Computed values

According to r2SCAN+rVV10//rev-vdW-DF2, Cu(hfac)(cod) adsorbed on Al-terminated θ-CuAl2(001) precovered with 1.6 hfac per nm² (1.83 nm² cell, cod: 1,5-cyclooctadiene, hfac: hexafluoroacetylacetonate) (remark: the same calculation in rev-vdW-DF2 missed its lab check on clean surfaces; the surface itself rearranges; the layer rearranges into a higher form than its reference, and a lower one may exist; an adsorbed state may be short-lived; it may split as it lands; a bond is so stretched that an adsorbate may be little more than its pieces; the clean surface was searched harder than the layer; it binds differently on the clean surface) has an adsorption energy difference from the bare surface (positive if weaker) of 0.36 eV.

At the HSE06 ΔSCF on r2SCAN+rVV10 geometries level, a C atom (bonded to H and 2 C, and to Si of the surface) of intact adsorbed Ru(EtCp)2 on beta-Si3N4 (0001) (clean surface) (θ = 0.67 nm⁻²) (remark: its lab check passed, but had no case like this; the surface is metastable, as it has a lower form; partly dissociated, with a bond stretched by over 18%) shows a C 1s core-level binding energy (CLBE, from the surface's pre-adsorption vacuum level, aligned to one measured peak) of 289.62 eV.

At the harmonic transition-state theory on r2SCAN+rVV10//rev-vdW-DF2 level, the reaction HfCp(NH)Cl2* → HfCpNCl2* + H* on Hf/N-terminated HfN(100) (remark: the same calculation in rev-vdW-DF2 missed its lab check on barriers; the barrier may be too low, as DFT didn't follow the whole path) shows a log10 of the forward rate constant in s⁻¹ at 200 °C of -0.9, a log10 of the forward rate constant in s⁻¹ at 300 °C of 1.6, a log10 of the forward rate constant in s⁻¹ at 400 °C of 3.4 and a log₁₀(k_−1/s⁻¹), reverse step, per site with θ = 1 for each reacting adsorbate, T = 300 °C of 2.9.

At the r2SCAN+rVV10 level, the ligand transfer F* + HI → I* + HF, which hands I to a top Hf atom (originally bonded to 6 F) on HfF4 surface with (100) orientation (1.52 nm² slab cell) shows an I-Hf separation at the saddle point (bond formed in the reaction) of 3.01 Å, a H-F separation at the saddle point (bond formed in the reaction) of 1.32 Å, an interatomic H-I distance in the activated complex (bond cleaved by the reaction) of 1.78 Å, an interatomic F-Hf distance in the activated complex (bond cleaved by the reaction) of 2.04 Å and a ν_imag of the transition state (lower bound) of 483 cm^-1.

At the RPBE ΔSCF on r2SCAN+rVV10 geometries level, a Cl atom (bonded to 3 Pd of the surface) of reacted HCl (split into Cl (on Pd) and H (on Pd)) on bare Pd(111) (coverage 0.95 per nm²) (remark: other products may be lower) shows a BE(Cl 2p3/2) relative to the Fermi edge with single-line experimental calibration of 198.04 eV.

According to r2SCAN on HSE06 geometries, As on Si's site next to S on O's site in alpha-quartz SiO2 [P3221] (charge 0, spin 1/2, about C1 symmetry, nucleus: S with 1 Si at 2.07 Å and 1 As at 2.34 Å, part of the defect and with the most spin) has a ³³S nuclear quadrupole coupling constant of 26.5 MHz and a site spin magnetisation (Voronoi-cell integration) of 0.431 electrons.

At the r2SCAN meta-GGA level, Zn at the Si position (ZnSi) in CoSi2 [Fm-3m] (rich limits from the elemental reference phases or the onset of spontaneous vacancy formation, neglecting secondary compound phases) (remark: not checked against measurements) shows a Zn impurity formation energy in the Co-rich limit, referenced to bulk Zn of 0.74 eV and a Zn impurity formation energy in the Si-rich limit, referenced to bulk Zn of 1.35 eV.

According to r2SCAN meta-GGA, an In atom (bonded to 6 O at 2.12 to 2.35 Å) in amorphous mixed oxide of indium, gallium and zinc in the atomic proportions 2:1:2 (no defects, quench #6) (remark: such values missed their lab check, which had only other elements; a learned potential made the glass) has a ¹¹⁵In quadrupole coupling C_Q (eQV_zz/h) of 93 MHz and an asymmetry parameter η of the electric field gradient tensor of 0.48.

At the RPBE at r2SCAN's lattice level, H at an interstitial site adjacent to C at the B position (H(i)–C(B)) in BN [F-43m] (charge -2, C1 but nearly Cs symmetry, local vibrational mode: the highest of 3, mainly a stretch of C-H) shows a harmonic wavenumber of 3438 cm^-1.

At the r2SCAN+rVV10 level, a bilayer of SnSSe (Se-Sn-S from the bottom) on ZrSe2 sliding from AbC AbC to AbC BcA stacking (sites lettered from the bottom, anions in capitals, strained to a common lattice) (remark: not checked against measurements) shows a lattice constant a of 3.763 Å, a biaxial strain in the ZrSe2 layer of -0.76 %, a biaxial strain imposed on the SnSSe (Se-Sn-S from the bottom) layer of 0.70 %, a lone-SnSSe-layer potential step magnitude on this lattice of 0.301 V, a change in the electrostatic potential offset (upper vacuum plateau minus lower) of -71.5 mV and a switchable 2D polarization (half the absolute change in out-of-plane dipole moment per unit area) of 0.316 pC/m.

According to HSE06 on r2SCAN geometries, an O atom (bonded to 3 Ga; 2.09 Å from the defect) at an O vacancy (charge +2; the missing O was bonded to 3 Ga; nearest metals Ga at 1.4 Å, Ga at 2.0 Å, Ga at 2.3 Å, Ga at 2.7 Å and Ga at 3.3 Å) in amorphous Ga2O3 (a-Ga2O3) (remark: such values missed their lab check; a learned potential made the glass) has a C_Q(¹⁷O) of 5.89 MHz.

According to RPBE on r2SCAN+rVV10 geometries, a short-circuited stack of SrO-terminated SrRuO3(001) bottom electrode, tetragonal P4mm BaTiO3 (001) film and Au(001) top electrode (film 17 cation planes thick, TiO2-terminated, cubic perovskite SrRuO3 and fcc Au both strained to fit the film, abrupt interfaces and a single domain, polarized downward) (remark: not checked against measurements; sensitive to the k-mesh; a band edge is near the Fermi level in r2SCAN+rVV10, so carriers may spill into the film) has an internal electric field along the film normal (positive along the polarization) of -0.2 MV/cm.

According to HSE06 hybrid DFT, a dangling bond of Si3≡Si• type near the Si(001)/HfSiO4 interface (0.5 Å into the Si from interface 2, the lower (001) face of Si against HfSiO4, total charge 0, reaction: Si• + HF → Si-F + H) (remark: one path at one site in one model; the released atom ends up bonded, not free; not checked against measurements) has an E_a,fwd of 1.44 eV, a reverse barrier of 1.64 eV and a ΔE = E_final − E_initial of -0.19 eV.

At the HSE06-D3(BJ)//r2SCAN+rVV10 level, the reaction CCl4(g) → CCl3* + Cl* (dissociative adsorption; CCl3 goes to the As atom and Cl to the In atom) at a threefold atom at the trench's edge and the dimer atom that it bears (bare In and bare As) on clean (001) surface of InAs in the β2(2×4) structure (in-plane supercell area 2.96 nm²) (remark: not checked against measurements) shows an E_ads of the unreacted molecule (negative = bound) of -0.64 eV and an overall reaction energy, from the separated reactants to the product of -2.35 eV.

According to HSE06 hybrid DFT, Cr at the Zn position (CrZn) in zinc-blende SZn (minimum-energy configuration at every charge state) (remark: not checked against measurements) has a thermodynamic transition level ε(+1/0) relative to the valence band maximum at a hydrostatic volumetric strain of -1.5% of 0.853 eV, a thermodynamic transition level ε(+1/0) relative to the valence band maximum at a hydrostatic volumetric strain of +1.5% of 0.848 eV, a charge transition level ε(+1/0) relative to the VBM at -2% biaxial strain in the (001) plane, most favorable defect orientation of 0.806 eV, a charge transition level ε(+1/0) relative to the VBM at +2% biaxial strain in the (001) plane, most favorable defect orientation of 0.723 eV, a (+1/0) charge transition level above the VBM at -1% strain under uniaxial stress along [110], most favorable defect orientation of 0.803 eV and a (+1/0) charge transition level above the VBM at +1% strain under uniaxial stress along [110], most favorable defect orientation of 0.838 eV.

According to harmonic transition-state theory on RPBE//rev-vdW-DF2, the reaction H2* → 2 H* on Si-terminated IrSi(011) (axes b < a < c) precovered with 7.6 Si per nm² (slab cell with a surface area of 1.57 nm²) has a log10 of the forward rate constant in s⁻¹ at 200 °C of 5.8, a log10 of the forward rate constant in s⁻¹ at 300 °C of 6.4, a log10 of the forward rate constant in s⁻¹ at 400 °C of 6.9, a log₁₀(k_−1/s⁻¹), reverse step, per site with θ = 1 for each reacting adsorbate, T = 300 °C of 1.9 and a common logarithm of the reaction probability per molecule striking the surface from the gas at 300 °C of -6.2.

At the r2SCAN+rVV10 with PBEsol's Born charges and ε∞ level, the 8-formula-unit CaTiO3 perovskite supercell with 1 Ce substituted for Ti (zero-stress geometry, space group P1, pseudocubic a ≤ b ≤ c, one domain, T = 0 K, clamped lattice) (remark: this method missed its lab check; seems to include a switch that may be irreversible; the cell is polar, so this may be a frozen ferroelectric's response; r2SCAN+rVV10 overestimates undoped CaTiO3's permittivity) shows a secant permittivity along a between ±1 MV/cm of 118, a dielectric polarisation induced along a by a 1 MV cm⁻¹ field in the lower-permittivity sense of 6.58 μC/cm2, a stored energy density ∫E dP from 0 to 1 MV/cm along a, in the stiffer sense of 3.41 J/cm³, an induced polarization along the a axis at 1 MV/cm for the softer field polarity of 14.13 μC/cm2 and a stored energy density at 1 MV/cm along a (softer field polarity) of 3.45 J/cm³.

According to rev-vdW-DF2, an ordered monolayer of the phosphonic acid C10H6F17O3P (R-PO(OH)2 → RPO3H* + H*, R = 1H,1H,2H,2H-perfluorodecyl, H* on a surface anion) on bare wurtzite ZnO(10-10) (areal density 1.99 nm⁻², 1-molecule supercell) (remark: not checked against measurements) has a grafting energy per molecule from the vapour onto the ungrafted surface (favourable when negative) of -3.81 eV and an area-normalized reaction energy with respect to the uncoated substrate and the vapor (negative values favorable) of -7.6 eV/nm².

At the HSE06 hybrid DFT level, vanadium at the Si position adjacent to Cl at the C position in 4H-CSi [P63mc] (4H polytype, charge +1, spin 3/2, on the quasi-cubic site of C and the quasi-cubic site of Si, about Cs symmetry, nucleus: Si with 3 C at 1.83 to 1.84 Å, 1 Cl at 2.55 Å and 2 Si at 2.61 to 2.63 Å, 4.05 Å from the atom with the most spin) (remark: the isotropic part lacks core polarization) shows a ²⁹Si principal hyperfine coupling constant (smallest in magnitude) of -24.4 MHz, a ²⁹Si hyperfine parameter A_2 (principal values ordered by magnitude) of -24.6 MHz and a largest-magnitude principal component of A(²⁹Si) of -76.7 MHz.

At the r2SCAN meta-GGA level, an O atom (bonded to 1 In, 1 Ga and 1 Zn; 3.81 Å from the defect) at an O vacancy (charge +2; the missing O was bonded to 3 In; nearest metals In at 2.5 Å, In at 2.6 Å, In at 3.0 Å, Zn at 3.2 Å and Zn at 3.4 Å) in amorphous mixed oxide of indium, gallium and zinc in the atomic proportions 3:1:2 (remark: such values missed their lab check; a learned potential made the glass) shows a C_Q(¹⁷O) of 4.73 MHz and an asymmetry parameter η of the electric field gradient tensor of 0.22.

At the LAK on r2SCAN geometries level, an O atom (of a hydroxyl; neighbours In at 2.18 Å (which has 6 O), In at 2.20 Å (5 O), In at 2.33 Å (6 O); H at 0.971 Å; 0.97 Å from the defect) at interstitial H (charge +1; as a hydroxyl; nearest metals In at 2.7 Å, In at 2.7 Å, In at 2.8 Å, Ga at 3.1 Å and In at 3.5 Å) in amorphous InGaO_x (In/Ga = 3/1) (remark: such values missed their lab check; a learned potential made the glass) shows a C_Q(¹⁷O) of -6.54 MHz and an asymmetry parameter η of the electric field gradient tensor of 0.15.

According to r2SCAN meta-GGA, a Ga atom (bonded to 4 O; 2.30 Å from the defect) at interstitial H (charge -1; as a hydroxyl; nearest metals Ga at 2.3 Å, In at 2.8 Å, In at 2.8 Å, In at 2.9 Å and Ga at 2.9 Å) in amorphous mixed oxide of indium, gallium and zinc in the atomic proportions 2:3:1 (remark: not checked against measurements; a learned potential made the glass; metals trap two of the electrons, and in HSE06 such forms are almost never as stable as charge +1; includes a lasting rearrangement of the glass; without the cell's charged background, about 0.2 eV higher per unit of positive charge; with the core hole its sign may differ) has an initial-state Ga 1s core-level binding energy shift relative to the Ga average in the defect-free film of -0.03 eV and an initial-state chemical shift of the Ga 1s XPS binding energy from the same atom's defect-free value of 0.10 eV.

According to PBEsol on rescaled r2SCAN geometries, phosphorus trapped by the aluminum vacancy in Al3Nb [I4/mmm] (lowest-energy Al site, P coordinated by 8 Al and 4 Nb) (remark: not checked against measurements; includes the vacancy's move to another kind of site) has an interstitial P–vacancy binding energy without zero-point correction (positive = attractive) of 5.68 eV and a P–vacancy binding energy (relative to interstitial P, positive for attraction, with r2SCAN ZPE correction) of 5.71 eV.

According to r2SCAN on HSE06 geometries, F on O's site next to In on Sn's site in rutile SnO2 [P42/mnm] (charge +1, spin 1/2, about Cs symmetry, nucleus: O with 2 Sn at 2.17 to 2.18 Å and 1 In at 2.29 Å, with the most spin) has an e²qQ/h for ¹⁷O of -8.42 MHz and a site spin magnetisation (Voronoi-cell integration) of 0.671 electrons.